## bare Ru(0001) surface, tricarbonyl(trimethylenemethane)ruthenium adsorbed on a full inhibitor layer of CF3C2H4SH (bound by CF3C2H4SH → C3H4SF3* + ½ H2; 5.7 per nm²), 1.57 nm² cell
optB88-vdW//r²SCAN+rVV10 results
remark: not checked against measurements
molecular adsorption energy (negative if bound): -0.39 eV

## amorphous MoO3 with 4.1 OH per nm² (a model of molybdenum's native oxide), carrying the product of O-H* + Mo(NtBu)2(NMe2)2 → O-Mo(NtBu)2(NMe2)* + HNMe2, reaction Mo(NtBu)2(NMe2)* + H2 → MoH(NtBu)2* + HNMe2, 1.46 nm² cell
r²SCAN+rVV10 results
remark: not checked against measurements; one patch of a glass that a learned potential made
reaction energy including product desorption, relative to the separated reactants: 0.87 eV

## bare Mo(110) surface, reaction MoO2Cl2 → MoOCl2* + O* at a full inhibitor layer of butanethiol (bound by BuSH → C4H9S* + ½ H2; 5.9 per nm²), less one molecule per cell,, 1.54 nm² cell, gas at 10 Pa
transition-state theory on rev-vdW-DF2//r²SCAN+rVV10 results
remark: not checked against measurements; from a constrained structure, not a true saddle; its electronic state is in doubt; the adsorbed precursor is ionized, so this holds only at about one per cell; the top may be a constrained point on the way into the layer; with estimated vibrations
E<sub>a</sub>(from adsorbed state, 400 °C) in the Arrhenius rate law: 0.21 eV
common logarithm of the forward reaction rate coefficient (per second, from the adsorbed state) at 400 °C: 10.6

## aminated m-HfO<sub>2</sub>(001) (3.8 μ-NH<sub>2</sub> and 3.8 μ-OH per nm²), reaction O-H* + Ru(EtCp)2 → O-Ru(EtCp)* + EtCpH (Ru(EtCp)2 = bis(ethylcyclopentadienyl)ruthenium), 1.06 nm² cell
optB88-vdW//r²SCAN+rVV10 results
remark: not checked against measurements; the slab has a lower form
ΔE<sub>rxn</sub> (separated reactants → adsorbed products): 0.26 eV
reaction energy including product desorption, relative to the separated reactants: 1.25 eV
reaction energy for desorption of the gaseous product: 0.99 eV

## SiOCH model surface of methylated a-SiO<sub>2</sub> (2.8 Si-CH<sub>3</sub>/nm², 1.4 OH/nm²), reaction O-[C3H9Si]* + Cu(dmap)2 → O-Cu(dmap)* + [C3H9Si]dmap (Cu(dmap)2 = bis(1-dimethylamino-2-propoxo)copper) at a full inhibitor layer of (dimethylamino)trimethylsilane (bound by SiMe3(NMe2) + H* → SiC3H9* + C2H7N; 0.7 per nm²), 1.45 nm² cell, gas at 10 Pa
transition-state theory on r²SCAN+rVV10 results
remark: not checked against measurements; one patch of a glass that a learned potential made; the slab may have a lower form; with estimated vibrations
log10 A (s⁻¹), reaction from the adsorbed state, 250 °C: 12.3
common logarithm of the forward reaction rate coefficient (per second, from the adsorbed state) at 250 °C: -2.0

## Cl/Si(100)-(2×1) at one Cl per dimer atom, reaction Hf(NEtMe)4 → Hf(NEtMe)3* + NEtMe* (opening one of the surface's Si-Si bonds; Hf(NEtMe)4 = tetrakis(ethylmethylamido)hafnium), 1.18 nm² cell, gas at 10 Pa
transition-state theory on r²SCAN+rVV10 results
remark: this method missed its lab check on sticking probabilities; a higher saddle may lie on the way; a lower path may exist; an electron probably moves on adsorption; crowded by its periodic images; the product can fall back, so it assumes a further step that takes 1 s; with estimated vibrations
log₁₀ of the net reaction rate per surface site (s⁻¹) at 150 °C, side reactions ignored: -38.0
log₁₀ of the net reaction rate per surface site (s⁻¹) at 250 °C, side reactions ignored: -34.4
log₁₀ of the net reaction rate per surface site (s⁻¹) at 350 °C, side reactions ignored: -32.0
log₁₀ of the net reaction rate per surface site (s⁻¹) at 450 °C, side reactions ignored: -30.3

## model of the native oxide film on cobalt, wurtzite CoO(0001) with bridging OH at a surface density of 5.7 nm⁻², tetrakis(dimethylamido)hafnium adsorbed on a full inhibitor layer of ethanol (bound by EtOH + OH* → C2H5O* + H2O; 5.7 per nm²), 1.40 nm² cell
transition-state theory on r²SCAN+rVV10 results
remark: not checked against measurements; with estimated vibrations
log10 k<sub>des</sub> (k<sub>des</sub> in s⁻¹) for desorption of the intact molecule at 150 °C: 12.6

## amorphous Al<sub>2</sub>O<sub>3</sub> surface with an OH density of 7.2 nm⁻², reaction SiMe2Cl2 → SiMe2Cl* + Cl* (with one of the surface's OH pulled off it and onto the Si in the product's settled form, so that the unit has no bond to the surface; SiMe2Cl2 = dichlorodimethylsilane), 1.11 nm² cell, gas at 10 Pa
transition-state theory on HSE06-D3(BJ)//r²SCAN+rVV10 results
remark: r2SCAN+rVV10 missed its lab check on sticking probabilities; a lower path may exist; one patch of a glass that a learned potential made; the slab has a lower form; with estimated vibrations
common logarithm of the forward reaction rate coefficient (per second, from the adsorbed state) at 250 °C: 1.6